orthorhombic Na2Bi2SeS3 in Imm2
functional: SevenNet-l3i5 (machine-learned potential)
maximum zone-centre phonon frequency ω_max of the modelled cell: 199.5 cm⁻¹

K4Li2AsP in Amm2
functional: DFT (PBE)
maximum zone-centre phonon frequency ω_max of the modelled cell: 495.7 cm⁻¹
enthalpy of mixing ΔH_mix from the Cmcm end members K2LiAs and K2LiP: 0.446 meV atom⁻¹
arithmetic mean of the Voigt and Reuss shear moduli: 8.83 GPa
aggregate Young's modulus Y (VRH): 22.60 GPa

rock-salt LiCl in Fm-3m
functional: r2SCAN meta-GGA
remark: doubtful: the result may have an error that comes from the set-up or the analysis
maximum zone-centre phonon frequency ω_max of the modelled cell: 285.0 cm⁻¹

orthorhombic BaSrZrSnO6 in Pmmm
functional: DFT (PBEsol)
maximum zone-centre phonon frequency ω_max of the modelled cell: 779.0 cm⁻¹

K3AgSe2O8 in P-3m1
functional: PET-OMat-S (machine-learned potential)
maximum zone-centre phonon frequency ω_max of the modelled cell: 866.0 cm⁻¹

tetragonal ordered Sc0.5Al0.5N in P4/mmm
functional: DFT-LDA
maximum zone-centre phonon frequency ω_max of the modelled cell: 654.1 cm⁻¹
enthalpy of mixing ΔH_mix from the Fm-3m end members ScN and AlN: 189.0 meV atom⁻¹

orthorhombic ordered InAs0.25Sb0.75 in Amm2
functional: DFT (PBEsol)
maximum zone-centre phonon frequency ω_max of the modelled cell: 193.7 cm⁻¹

CuAu-type In0.5Ga0.5P
functional: PBEsol+D3
maximum zone-centre phonon frequency ω_max of the modelled cell: 372.0 cm⁻¹